## SiH4 adsorbed on Co/Si-terminated CoSi(100) precovered with 1.9 (EtCp) per nm², 1.56 nm² cell
rev-vdW-DF2 results
remark: it may split as it lands
shortest bond from adsorbate Si to surface Co: 2.31 Å
shortest bond from adsorbate H to surface Co: 1.51 Å
longest Si-H bond length within the adsorbate: 1.87 Å